Simulation summary

Task: estimate the r2SCAN+rVV10 result for hexagonal C(0001) covered by ThGe(100).
Answer: work of separation W_sep 0.42 J/m^2, shortest interfacial contact distance 3.65 Å and contact potential Vc -0.46 eV

Task: estimate the r2SCAN+rVV10 result for LiCoO2(10-14) covered by ZnSe(100).
Answer: work of separation W_sep 0.91 J/m^2, shortest interfacial contact distance 1.98 Å and interface dipole 0.75 eV

Q: What does r2SCAN+rVV10 give for BaSe(100) covered by Zn(0001) (remark: this method failed a lab check: work of separation)?
A: The work of separation W_sep is 0.68 J/m^2.

Q: What does r2SCAN+rVV10 give for P-4m2 InGaSb2(001) [zincblende (100)] on C2/c Lu2SiO5(10-1)?
A: The work of separation W_sep is 0.64 J/m^2, the shortest interfacial contact distance is 2.26 Å and the interface dipole is 0.15 eV.

Task: estimate the r2SCAN+rVV10 result for Y3TaO7(110) covered by NbAs2(001) (remark: this method failed a lab check: work of separation).
Answer: work of separation W_sep 1.80 J/m^2

Task: estimate the r2SCAN+rVV10 result for Nb5B6(010) covered by PtSn2(111).
Answer: work of separation W_sep 2.64 J/m^2, shortest interfacial contact distance 2.61 Å and contact potential Vc 0.26 eV

Task: estimate the r2SCAN+rVV10 result for BaNiF6(11-20) covered by Pd2Si(10-10) (remark: this method failed a lab check: work of separation).
Answer: work of separation W_sep 1.47 J/m^2

Q: What does r2SCAN+rVV10 give for Ag(001) in contact with scheelite-structured LiYF4(101) (remark: this method failed a lab check: a work of adhesion's change between two substrates)?
A: The work of separation W_sep is 0.40 J/m^2, the work of adhesion (lesser of the work of separation and twice the metal surface energy) is 0.40 J/m^2 and the equilibrium contact angle is 134 degrees.

Q: What does r2SCAN+rVV10 give for Ag2ZnSnS4(110) covered by hexagonal ZnS(10-10) [4H polytype]?
A: The work of separation W_sep is 0.48 J/m^2, the shortest interfacial contact distance is 2.28 Å and the interface dipole is -0.22 eV.

Task: estimate the r2SCAN+rVV10 result for F-43m CdS(100) on I-4 ZnAl2Te4(100).
Answer: work of separation W_sep 1.57 J/m^2, shortest interfacial contact distance 2.22 Å and interface dipole 0.60 eV

Task: estimate the r2SCAN+rVV10 result for La2SiO5(10-1) covered by AlInAs2(100) [zincblende (110)].
Answer: work of separation W_sep 1.25 J/m^2, shortest interfacial contact distance 1.79 Å and interface dipole 1.70 eV

Q: What does r2SCAN+rVV10 give for YSF(0001) covered by Sr2PdO3(001)?
A: The work of separation W_sep is 1.21 J/m^2, the shortest interfacial contact distance is 2.25 Å and the interface dipole is -3.27 eV.

Q: What does r2SCAN+rVV10 give for cubic HfO2(111) covered by ZrSi2(010) (remark: this method failed a lab check: work of separation)?
A: The work of separation W_sep is 1.52 J/m^2.

Task: estimate the r2SCAN+rVV10 result for Co2MnSi(110) covered by ScGe2(010).
Answer: work of separation W_sep 3.37 J/m^2, shortest interfacial contact distance 2.41 Å and contact potential Vc 0.37 eV

Q: What does r2SCAN+rVV10 give for InS(010) covered by MgF2(100)?
A: The work of separation W_sep is 0.72 J/m^2, the shortest interfacial contact distance is 2.25 Å and the interface dipole is -0.19 eV.

Task: estimate the r2SCAN+rVV10 result for Ca(111) on Li3PO4(110) (lithiophosphate structure) (remark: this method failed its lab check).
Answer: work of separation W_sep 0.36 J/m^2, work of adhesion (lesser of the work of separation and twice the metal surface energy) 0.36 J/m^2 and equilibrium contact angle 111 degrees